Computed values

Task: estimate the r²SCAN+rVV10 result for monoclinic K₃CePm₂Se₆ in C2/m, No. 12.
Answer: site moments without the 4f moments of Pm (Ce) 1.01 μB